When NaBH4S4 in Cc, monoclinic is calculated with r2SCAN, the E_f is -0.47 eV per atom.